Computed values

DyBi2O4I (P4/mmm), Eu on Bi's site
functional: r2SCAN with HSE06 band edges
remark: further charges may be stable
emission FWHM at 300 K for hole capture in charge state -1: 0.36 eV